formula; symmetry; case; theory; remark; result
gaseous WCp2; -; name: bis(cyclopentadienyl)tungsten; ωB97M-V//ωB97X-D3(BJ); -; "W 5d share of the orbital emptied by vertical ionization 75 %; C 2p share of the orbital emptied by vertical ionization 24 %; root-mean-square radius of the orbital emptied by vertical ionization 1.7 Å"
acetic acid adsorbed on bare bixbyite In2O3(111); -; coverage 0.56 × 10¹⁴ cm⁻², molecular state; r2SCAN+rVV10; at best metastable, as a reacted form is lower in r2SCAN+rVV10; adsorption energy (negative if bound) -1.12 eV
amorphous phase of In-Ga-Zn-O with 1:1:2 cation stoichiometry; -; O atom (neighbours Ga at 1.80 Å (which has 4 O), Zn at 1.91 Å (4 O), Zn at 1.95 Å (4 O)), defect-free, melt-quenched sample 4, broadened by 1 eV, energy scale aligned to the experimental peak of ZnO; r2SCAN with half a core hole; "such values missed their lab check; a learned potential made the glass"; "onset of the O K-edge absorption (where the cross-section reaches 0.25 Mb) 532.30 eV; centroid of the O K-edge absorption (over 528 to 548 eV) 538.92 eV; peak energy of the O K-edge absorption (1st of 2 peaks) 536.5 eV; peak energy of the O K-edge absorption (2nd of 2 peaks) 540.5 eV"
gas-phase dissociative ionization e⁻ + HfCl4(NCMe) → HfCl3(NCMe)⁺ + Cl + 2 e⁻; -; NCMe: acetonitrile; B2GP-PLYP-D3(BJ)//ωB97X-D3(BJ); not checked against measurements; thermochemical threshold energy at 0 K 10.58 eV
bare Cu(111); -; reaction WCl5 → WCl4* + Cl* (dissociative adsorption), 0.88 nm² cell; r2SCAN+rVV10; -; "zero-point correction to the activation barrier (from the adsorbed state) -0.01 eV; zero-point correction to the transition-state energy (relative to the separated reactants) -0.01 eV; zero-point correction to the adsorption energy before reaction 0.00 eV; zero-point correction to the reaction energy (from the separated reactants to the product) 0.00 eV"
amorphous Al2O3 with 7.2 OH per 100 Å² of surface; -; "tetrakis(dimethylamido)hafnium adsorbed on a full inhibitor layer of bis(dimethylamino)dimethylsilane (bound by SiMe2(NMe2)2 + H* → SiC4H12N* + C2H7N; 1.8 per nm²), less one molecule per cell,, 1.11 nm² periodic slab model"; transition-state theory on ωB97M-V//r2SCAN+rVV10; "not checked against measurements; crowded by its periodic images; one patch of a glass that a learned potential made; the slab has a lower form; with estimated vibrations"; "Arrhenius activation energy of molecular desorption (250 °C) 1.48 eV; log10 of the rate constant of molecular desorption in s⁻¹ (150 °C) 4.6; log10 of the rate constant of molecular desorption in s⁻¹ (250 °C) 8.0; log10 of the rate constant of molecular desorption in s⁻¹ (350 °C) 10.3"
H atom in an interstitial position near the boundary between orthorhombic HfO2(100) and amorphous SiO2; -; distance to interface 2 = 0.8 Å, in a-SiO2, CN(O) = 1 at q = +1, CN(Hf) = 2 at q = -1; DFT-HSE06; "one site in one model; one charge is only metastable; the H stays a proton, with its electrons on the stack's own atoms; this method missed its lab check"; "transition level above valence band of orthorhombic HfO2 (+1/0) 6.30 eV; transition level below conduction band of orthorhombic HfO2 (+1/0) -0.27 eV; transition level above valence band of amorphous SiO2 (+1/0) 6.73 eV; transition level below conduction band of amorphous SiO2 (+1/0) 0.74 eV"
flake-C13 adsorbed on Ru(10-15); -; flake-C13: three fused rings of six bare carbon atoms, around one that they share; rev-vdW-DF2; -; "shortest bond from adsorbate C to surface Ru 1.94 Å; longest C-C bond length within the adsorbate 1.50 Å"
dissociative electron capture by gaseous CHBrI to give CBrI + H⁻; -; -; CCSD(T)//ωB97X-D3(BJ); not checked against measurements; thermochemical threshold energy at 0 K 3.02 eV
gas-phase reaction SiCl3(NHMe) → SiCl3 + NHMe; -; -; PBE0-D3(BJ); not checked against measurements; "bond dissociation enthalpy at 298 K 411.6 kJ/mol; reaction entropy at 298 K and 1 bar 170 J/(mol K)"
orthorhombic La2Te5; No. 63; r2SCAN cell and atomic positions, with b > c > a; PBEsol + Boltzmann transport with a constant mean free path; "not checked against measurements; without dispersion, so weakly bound layers or chains may lie too far apart"; "transverse orbital magnetoresistance Δρ/ρ (averaged over three axes, with field times mean free path at 100 T nm) 3.4 %; transverse orbital magnetoresistance Δρ/ρ (averaged over three axes, with field times mean free path at 1000 T nm) 200 %; longitudinal orbital magnetoresistance Δρ/ρ (averaged over three axes, with field times mean free path at 100 T nm) 3.8 %; longitudinal orbital magnetoresistance Δρ/ρ (averaged over three axes, with field times mean free path at 1000 T nm) 19 %"
amorphous InGaZnO4 (cooled at 270 K/ps); -; "O atom (bonded to 3 In and 1 Ga; 3.02 Å from the defect) at an O vacancy holding two H (charge +2; as one H on metal and a hydroxyl; the missing O was bonded to 2 In and 1 Ga; nearest metals Ga at 1.8 Å, In at 2.4 Å, Zn at 2.9 Å, In at 3.0 Å and In at 3.7 Å)"; HSE06 on r2SCAN geometries; "such values missed their lab check; a learned potential made the glass"; quadrupole coupling C_Q of ¹⁷O 3.42 MHz
Ir(111) (clean surface); -; "Cl atom (in Cl3MoO; bonded to Mo, and to Ir of the surface; Cl-Mo 2.38 Å, Cl-surface Ir 2.42 Å) of reacted MoOCl4 (split into Cl3MoO (on Ir) and Cl (on Ir)), adsorption density 0.98 nm⁻²"; r2SCAN ΔSCF on r2SCAN+rVV10 geometries; "its lab check passed, but had no case like this; other products may be lower"; core-level Cl 2p3/2 binding energy (from the Fermi level, calibrated to one measured line) 198.60 eV
B at the symmetric Σ5 (310)[001] tilt GB in Mo (bcc); -; solute concentration per unit boundary area: 1.27 nm⁻²; RPBE; the same calculation in r2SCAN missed its lab check; segregation energy from its most stable site in bulk Mo (negative if bound) (most stable site) -3.13 eV
the gas-phase dissociative ionization e⁻ + CHF=CF → C2HF + F⁺ + 2 e⁻; -; parent molecule: 1,2-difluorovinyl radical; CCSD(T)//ωB97X-D3(BJ); not checked against measurements; thermochemical threshold energy at 0 K 19.62 eV
gas-phase unimolecular decomposition of the BCl(PH3) cation to the BCl cation and neutral PH3; -; -; ωB97M-V//ωB97X-D3(BJ); not checked against measurements; dissociation energy at 0 K 2.84 eV
reactant complex of the gas-phase protolysis Al(CH3CH(CH3)O)(CH3)2 + HCl → Al(CH3)2Cl + CH3CH(CH3)OH; -; multiplicity: singlet; ωB97X-D3(BJ); -; "entropy at 298 K and 1 bar relative to the separated reactants -143.3 J/(mol K); total Hirshfeld charge on the first reactant's atoms 0.11 e"
gaseous NiI2; -; name: nickel diiodide; r2SCAN-D4//ωB97X-D3(BJ); "not checked against measurements; the ion may have a lower form"; adiabatic ionization energy (the cation is rearranged) 10.09 eV
gas-phase ion-pair formation e⁻ + AlH(NEtMe2) → AlH⁻ + NEtMe2⁺ + e⁻; -; -; B2GP-PLYP-D3(BJ)//ωB97X-D3(BJ); not checked against measurements; thermochemical threshold energy at 0 K 8.19 eV
short-circuited ZrN(111)/Pca2_1-HfO2(001)/ZrN(111) heterostructure with each electrode terminated by its N plane; -; 8 cation planes thick, rock-salt ZrN strained to fit the film, abrupt single-domain model, polarization counted from cubic fluorite, at the interface that the polarization points toward; r2SCAN+rVV10; "not checked against measurements; the electrode is strained by up to 6.9%; an electrode reconstructed"; "areal density of contacts from the film's Hf to the electrode's Zr 22.9 per nm²; shortest length of contacts from the film's Hf to the electrode's Zr 3.08 Å; mean length of contacts from the film's Hf to the electrode's Zr 3.52 Å"
hydroxylated monoclinic ZrO2(-111), with 4.5 bridging OH per nm²; -; "H2 adsorbed on a full inhibitor layer of butylphosphonic acid (bound by BuPO3H2 + OH* → PC4H10O3* + H2O; 4.5 per nm²), 1.33 nm² cell"; r2SCAN+rVV10; the reference surface relaxed to a lower form; "change in the cell's dipole moment on adsorption (positive if its positive end points outward) 0.01 e Å; zero-point correction to the adsorption energy 0.03 eV; harmonic entropy of adsorption (250 °C, 1 bar) -50 J/(mol K)"
monoclinic InPt; No. 12; r2SCAN-relaxed structure, b < c < a; r2SCAN + Boltzmann transport with a constant mean free path; not checked against measurements; "transverse orbital magnetoresistance Δρ/ρ (averaged over three axes, with field times mean free path at 100 T nm) 2.3 %; transverse orbital magnetoresistance Δρ/ρ (averaged over three axes, with field times mean free path at 1000 T nm) 57 %; longitudinal orbital magnetoresistance Δρ/ρ (averaged over three axes, with field times mean free path at 100 T nm) 1.4 %; longitudinal orbital magnetoresistance Δρ/ρ (averaged over three axes, with field times mean free path at 1000 T nm) 30 %"
bare (001) surface of monoclinic HfO2; -; "surface Hf atom (bonded to 5 O, and to Cl of the adsorbate; 0.8 Å below the adsorbate-free surface's top heavy atom; Hf-O 1.93 to 2.33 Å, Hf-adsorbate Cl 2.77 Å; one of 2 alike) beside reacted BCl3 (split into BCl2 (on Hf and O) and Cl (on Hf)), adsorption density 0.95 nm⁻²"; r2SCAN ΔSCF on r2SCAN+rVV10 geometries; "its lab check passed, but had no case like this; the surface is metastable, as it has a lower form; its calibration, in a metal, may not carry over; other products may be lower; less sure for a transition metal in a compound"; core-level Hf 4f7/2 binding energy (from the vacuum level of the adsorbate-free surface, calibrated to one measured line) 22.40 eV
polar Pca2₁ HfO2 containing Ba on 3.12% of cation sites together with compensating O-site vacancies on 1.56% of O sites; -; (111) thin film, in-plane biaxial strain -1%, one Hf31BaO63 quasirandom supercell, homogeneous ferroelectric switching along the polar/spacer layer-exchange path; DFT-PBEsol; "the same calculation in r2SCAN+rVV10 missed its lab check; the saddle didn't fully converge; real films switch at far lower fields"; "intrinsic coercive field from the path's steepest slope (forward) 14.2 MV/cm; intrinsic coercive field from the path's steepest slope (backward) 11.2 MV/cm"
Ru/o-Hf0.5Zr0.5O2/Ru stack in short circuit ((111)-oriented Pca2_1 film, (0001)-oriented metal); -; 6 cation planes thick, ordered alloy, hcp Ru strained to fit the film, abrupt single-domain model, polarization counted from cubic fluorite, with 1/2 O removed and 1/2 N added for each outermost cation at its top interface, polarized away from the top interface; r2SCAN+rVV10; not checked against measurements; "out-of-plane zero-field polarization of the structure in the film's middle (counted from cubic fluorite) 35.7 μC/cm²; electric displacement field in the film's middle 36.9 μC/cm²; out-of-plane strain in the film's middle (relative to the bulk at the same in-plane lattice) -0.1 %; mean out-of-plane polar cation-anion offset in the bulk 0.17 Å"
gaseous Mo(NtBu)2Me2; -; name: bis(tert-butylimido)dimethylmolybdenum; r2SCAN-D4//ωB97X-D3(BJ); not checked against measurements; "vertical ionization energy 7.79 eV; adiabatic ionization energy 7.37 eV; vertical electron affinity 0.08 eV; adiabatic electron affinity 0.72 eV; anion vertical detachment energy 1.19 eV"
zincblende Ge0.5Si0.5; -; Zr_Si; DD-RSH-CAM; -; "distance from the Zr atom to its nearest neighbour, Ge (charge 0) 2.55 Å; displacement of the Zr atom from the lattice site (charge 0) 1.09 Å"
gaseous NbCl4(NHMe); -; -; PBE0-D3(BJ); -; "dipole moment 3.27 D; HOMO energy -8.26 eV; calculated HOMO-LUMO gap 4.42 eV; zero-point energy 155.6 kJ/mol; standard entropy at 298 K 449 J/(mol K); harmonic wavenumber of the strongest infrared band 395 cm-1"
F atom loss from gaseous AsHF to form AsH; -; -; r2SCAN-D4//ωB97X-D3(BJ); not checked against measurements; bond dissociation energy at 0 K 4.24 eV
clean (001) face of TiSi2 in the C54 structure; -; "surface Ti atom (bonded to H and 8 Si, and to C of the adsorbate; level with the adsorbate-free surface's top heavy atom; one of 2 alike) beside intact adsorbed GaEt3, adsorption density 0.64 nm⁻²"; r2SCAN on r2SCAN+rVV10 geometries; "the thin slab distorts; the surface is metastable, as it has a lower form; at best metastable, as a reacted form is lower"; "Bader charge of Ti (ground state) 1.25 e; Bader charge of Ti (with the core hole, counting its charge) 0.85 e"
clean Si(100) surface with the p(2×2) buckled-dimer reconstruction; -; one impact of a neutral 5 eV H atom, normally incident, aimed 1.79 Å from a top-layer Si atom and 0.84 Å from one 1.4 Å deep, substrate temperature 0 K, depths relative to the highest substrate atom, negative above it; r2SCAN molecular dynamics; "the slab is thin for this impact; one trajectory, not a mean"; depth of the projectile (at 104.1 fs) 14.57 Å
Mo substituting for Al at the Σ5 (310)[001] symmetric tilt grain boundary in CsCl-type RuAl; -; substituting for Al 3.2 Å from the boundary plane, one solute atom per 0.84 nm²; DFT-r2SCAN; not checked against measurements; segregation energy from a substitutional site in bulk RuAl (negative if bound) 0.42 eV